First-principles data

We ran HSE06 on r2SCAN geometries on Bi_P substitutional defect at a 30° Shockley partial with In core in indium phosphide [F4̄3m, no. 216] (Burgers vector 1/6⟨112⟩, line along ⟨110⟩, glide plane (111), core structure: glide set, with its core atoms paired along the line, one defect per 16.7 Å of line) (remark: not checked against measurements) and found that its thermodynamically stable defect charge state at the core, E_F at 65% of the band gap above the VBM is 0.00 e and its ground-state charge of the defect in bulk material away from the dislocation, Fermi level 65% of the gap above the valence band edge is 0.00 e.
We ran HSE06 on r2SCAN geometries on an added Na atom in a-HfO₂ (Fermi level at the middle of the band gap) (remark: not checked against measurements; a learned potential made the glass) and found that its minimum-energy charge state q is 1 e.
We ran DFT (r2SCAN) on an added Sn atom in a-Ta₂O₅ (Fermi level at the middle of the band gap) (remark: not checked against measurements; a learned potential made the glass) and found that its minimum-energy charge state q is 2 e.
We ran r2SCAN+rVV10 on r2SCAN geometries on an added Ga atom in a-Zn₂SiO₄ (Fermi level at the middle of the band gap) (remark: not checked against measurements; a learned potential made the glass) and found that its minimum-energy charge state q is 3 e.
When Mg interstitial in a-SiOCN with 11% H (Fermi level at the middle of the band gap) is calculated with HSE06 on r2SCAN geometries (remark: not checked against measurements; the glass is a bond-switching model; no lower charge was tried), the minimum-energy charge state q is 0.00 e.
We ran HSE06 on r2SCAN geometries on Si on Ga's site at the perfect screw dislocation in GaAs [F-43m] (Burgers vector 1/2⟨110⟩, line along ⟨110⟩, core structure: glide set, reconstructed with a double period, one defect per 16.0 Å of line) (remark: not checked against measurements) and found that its ground-state charge of the core-segregated defect with E_F at the middle of the band gap is 0.00 e, its ground-state charge of the defect in bulk material away from the dislocation, E_F at the middle of the band gap is 1 e, its ε(+1/0) − E_VBM,bulk at the core is 0.65 eV and its ε(0/-1) − E_VBM,bulk at the core is 0.88 eV.
We ran PBEsol on r2SCAN geometries on an added Nb atom in a-InGaZnO₄ (Fermi level at the middle of the band gap) (remark: not checked against measurements; a learned potential made the glass; the cell was lower at charge +4, which isn't counted) and found that its minimum-energy charge state q is 5 e.
We ran HSE06 on r2SCAN geometries on F interstitial at an a-type TED in gallium nitride [P6₃mc, no. 186] (Burgers vector 1/3⟨11-20⟩, line along [0001], glide plane (1-100), core structure: 8 ring, one defect per 10.4 Å of line) (remark: not checked against measurements) and found that its ground-state charge of the core-segregated defect with E_F at the middle of the band gap is -1 e, its ground-state charge of the defect in bulk material away from the dislocation, E_F at the middle of the band gap is -1 e, its ε(+1/0) − E_VBM,bulk at the core is 0.84 eV, its ε(0/-1) − E_VBM,bulk at the core is 1.28 eV, its Fermi level above the bulk VBM at which the defect in the bulk changes between charge states +3 and +2 is 0.51 eV and its Fermi level above the bulk VBM at which the defect in the bulk changes between charge states +2 and -1 is 0.94 eV.
When an additional Ge atom in phosphosilicate glass (PSG) containing one P atom for every eight Si atoms (Fermi level at the middle of the band gap) is calculated with HSE06 on r2SCAN geometries (remark: not checked against measurements; the glass is a bond-switching model; no lower charge was tried), the minimum-energy charge state q is 0.00 e.
When an extra Rh atom in hydrogenated amorphous silicon, with 10% H (Fermi level at mid-gap) is calculated with PBEsol on r2SCAN geometries (remark: not checked against measurements; a learned potential made the glass; no lower charge was tried), the minimum-energy charge state q is 1 e.
When tungsten interstitial in methylated silica glass (SiCOH) with two methyls per three silicon atoms (Fermi level at the middle of the band gap) is calculated with r2SCAN+rVV10 on r2SCAN geometries (remark: not checked against measurements; the glass is a bond-switching model; a higher charge may be more stable; no lower charge was tried), the minimum-energy charge state q is 0.00 e.
When an extra Ca atom in silicon-rich hydrogenated amorphous silicon nitride (SiN:H) with 13% H (Fermi level at mid-gap) is calculated with r2SCAN+rVV10 on r2SCAN geometries (remark: not checked against measurements; the glass is a bond-switching model; no lower charge was tried), the minimum-energy charge state q is 0.00 e.
When an added La atom in a-Zn₂SiO₄ (Fermi level at the middle of the band gap) is calculated with DFT (r2SCAN) (remark: not checked against measurements; a learned potential made the glass), the minimum-energy charge state q is 3 e.
When Li interstitial at the interstitial-type Frank partial dislocation in silicon [Fd3̄m, no. 227] (Burgers vector 1/3⟨111⟩, line along ⟨110⟩, fault plane (111), core structure: 5/7 ring, with every atom fourfold, one defect per 15.4 Å of line) is calculated with HSE06 on r2SCAN geometries (remark: not checked against measurements), the ground-state charge of the core-segregated defect with E_F at the middle of the band gap is 1 e and the ground-state charge of the defect in bulk material away from the dislocation, E_F at the middle of the band gap is 1 e.
When an added Ir atom in a-Ta₂O₅ (Fermi level at the middle of the band gap) is calculated with DD-PBE0 on r2SCAN geometries (remark: not checked against measurements; a learned potential made the glass), the minimum-energy charge state q is 3 e.
We ran HSE06 on r2SCAN geometries on an added W atom in a-Si₂N₂O (Fermi level at the middle of the band gap) (remark: not checked against measurements; a learned potential made the glass; no lower charge was tried; the guest binds to a flaw of the glass in some cells) and found that its minimum-energy charge state q is 0.00 e.
When an added Ir atom in a-In₂O₃ (Fermi level at the middle of the band gap) is calculated with r2SCAN+rVV10 on r2SCAN geometries (remark: not checked against measurements; a learned potential made the glass; no lower charge was tried; the cell was lower at charge 0, +1, +2 and +3, which isn't counted), the minimum-energy charge state q is -1 e.
We ran DFT (r2SCAN) on an added Rh atom in a-Ta₃N₅ (Fermi level at the middle of the band gap) (remark: not checked against measurements; a learned potential made the glass) and found that its minimum-energy charge state q is 3 e.
When an interstitial Sc atom in sp²-bonded a-BN (Fermi level at the middle of the band gap) is calculated with DD-PBE0 on r2SCAN geometries (remark: not checked against measurements; the glass is a bond-switching model; the guest binds to a flaw of the glass in some cells; an electronic state is unsure), the minimum-energy charge state q is 1 e.
We ran DD-PBE0 on r2SCAN geometries on an extra Co atom in amorphous GeS2 (Fermi level at mid-gap) (remark: not checked against measurements; a learned potential made the glass; the guest binds to a flaw of the glass in some cells) and found that its minimum-energy charge state q is 0.00 e.
We ran r2SCAN+rVV10 on r2SCAN geometries on an added Ni atom in a-Zn₂SiO₄ (Fermi level at the middle of the band gap) (remark: not checked against measurements; a learned potential made the glass) and found that its minimum-energy charge state q is 2 e.
When an extra Ag atom in amorphous In2O3 (Fermi level at mid-gap) is calculated with HSE06 on r2SCAN geometries (remark: not checked against measurements; a learned potential made the glass), the minimum-energy charge state q is 2 e.
We ran DD-PBE0 on r2SCAN geometries on an added Rh atom in a-Nb₂O₅ (Fermi level at the middle of the band gap) (remark: not checked against measurements; a learned potential made the glass) and found that its minimum-energy charge state q is 3 e.
When carbon on the germanium site at the undissociated screw dislocation in germanium [Fd3̄m, no. 227] (Burgers vector 1/2⟨110⟩, line along ⟨110⟩, core structure: glide set, reconstructed with a double period, one defect per 16.1 Å of line) is calculated with HSE06 on r2SCAN geometries (remark: not checked against measurements; an electronic state is unsure), the thermodynamically stable defect charge state at the core, E_F at 48% of the band gap above the VBM is 0.00 e and the ground-state charge of the defect in bulk material away from the dislocation, Fermi level 48% of the gap above the valence band edge is 0.00 e.